Calculated properties

Formula; Symmetry; System; Method; Result
tetragonal SnRhK; P4/nmm; -; DFT-r2SCAN; theoretical band gap 0.00 eV
tetragonal MoZrO4; I4_1/amd; (112) surface plane; r2SCAN+rVV10; E_vac − E_VBM 5.46 eV
monoclinic AlCuSeS; Cc; -; DFT-HSE06; "theoretical direct gap Eg^dir 2.70 eV; theoretical E_gap with SO coupling 2.69 eV"
ZrSn3; Pm-3m; -; r2SCAN+rVV10; average volume per atom 23.6 Å3/atom